DFT results

With r2SCAN meta-GGA, we obtain for O in an interstitial position in cubic diamond (C) (neutral charge state) (remark: rough, as an atom is too loosely held to be harmonic) an O–C bond-stretching stiffness for each of the 2 C atoms closest to O of 56.7 eV/Å² and a spring constant for stretching between oxygen and the 3rd to 4th closest carbon atoms of 13.4 eV/Å².